Computed values

Calculations on Mg3CaAs2N6 in P1 with r2SCAN yield a mean distance from Ca to its 4 nearest neighbours of 2.371 Å.
Calculations on Ti2CAs in R3m with TPSS yield a volume of 13.3 Å³/atom.
Calculations on SnAu2Ba2 in Immm with HSE06 yield a theoretical band gap of 0.00 eV.
Measurements on AlAs (cubic, F-43m) at ambient pressure find a band gap of 2.16 eV (indirect). Calculations on zinc-blende AlAs in F-43m (at 3 GPa) with PBE0@PBE yield a theoretical band gap of 2.67 eV.
With PBEsol, we obtain for Sn3Ge2C in I-4m2 (+2% [001] uniaxial strain) a density of states within about 0.2 eV of the Fermi level of 0.184 states/eV per atom, an energy relative to the unstrained cell of 2.091 meV/atom and a uniaxial stress, positive in tension of 1.416 GPa.
With vdW-DF3-opt2, we obtain for ZrPt2S4Te2 in P3m1 an energy of formation of -0.70 eV/atom.
Calculations on AlIn3N4 in P-43m ((001) in-plane biaxial strain of +2%, no out-of-plane cell relaxation) with r2SCAN+rVV10 yield a theoretical band gap of 0.67 eV.
Calculations on RuBe2H6 in Fm-3m with r2SCAN+D3(BJ) yield a lowest optical phonon at the zone centre (negative if imaginary) of -757.8 cm⁻¹, a mean electronic relative permittivity of 6.956, a long-wavelength refractive index (mean over directions) of 2.637 and a birefringence (extraordinary less ordinary index) of 0.000.
With GW (G₀W₀@r2SCAN), we obtain for PdBaO3 in P63mc a theoretical band gap of 3.22 eV.
Calculations on RbO2Cl in Cmcm (+0.5% equibiaxial strain in (001)) with r2SCAN (remark: without LO-TO splitting) yield a top optical phonon of 829 cm-1.
With mBJ, we obtain for Au4KCs3 in Pm-3m a mean electron mass of 0.46 m_e.
With PBEsol, we obtain for Cd3SnSSe3 in R3m (at 1 GPa) a lowest optical phonon at the zone centre (negative if imaginary) of 52.14 cm⁻¹.
Calculations on ZnMg3O4 in Pmm2 with rSCAN (remark: doubtful: it includes the strain energy of another functional's geometry) yield an energy of formation of -2.65 eV/atom.
Calculations on TiBr2Cl in P1 with r2SCAN+D3(BJ) yield a theoretical band gap of 0.35 eV.
Calculations on Ru2CO in R3m with HSEsol yield a theoretical smallest direct gap of 1.223 eV.
With LDA, we obtain for Fe2Pr in Fd-3m (remark: doubtful) a net moment of 0.25 μB/atom.
With LDA, we obtain for GaSi5 in P-6m2 a density of states within about 0.2 eV of the Fermi level of 0.430 states/eV per atom.
Calculations on InRh2Cd in Fm-3m with HSEsol (remark: without LO-TO splitting) yield a top optical phonon of 199 cm-1.
Calculations on As4Se5 in P21/m (at 1.5 GPa) with MACE-MPA-0+D3(BJ) (machine-learned potential) (remark: without LO-TO splitting) yield a top optical phonon of 235 cm-1.
With r2SCAN, we obtain for AlGa3InSb5 in R3m (+2% equibiaxial strain in (0001)) an energy relative to the unstrained cell of 8.117 meV/atom and a mean in-plane stress, positive in tension of 2.068 GPa.
With RPA@r2SCAN, we obtain for Ga2Al2N3As in Cmm2 an energy of formation of -0.62 eV/atom.
Calculations on Sn2InSb in R3m with PBEsol yield a density of states within about 0.2 eV of the Fermi level of 0.531 states/eV per atom, a mean Fermi velocity of 9.203 10⁵ m/s, a Drude plasma energy (mean over directions) of 7.310 eV, a Drude plasma energy (in the basal plane) of 6.610 eV, a Drude plasma energy (along c) of 8.539 eV and a resistivity times mean free path, ρλ (mean over directions) of 10.54 10⁻¹⁶ Ω m².
With AM05, we obtain for scheelite-type WBaO4 in I41/a a volume of 16.9 Å³/atom.
Calculations on Be2PN3 in Cmc21 (at 5 GPa) with r2SCAN (remark: without LO-TO splitting) yield a top optical phonon of 1046 cm-1.